Calculated properties

BCl* + * → B* + Cl* on Mo(110), with * a surface site by rev-vdW-DF2 => B-Cl distance in the transition state (breaking bond) 2.20 Å, magnitude of the transition state's imaginary frequency (rigid slab) 184 cm-1, net Bader charge on the adsorbate in the transition state -0.99 e, zero-point correction to the forward barrier -0.01 eV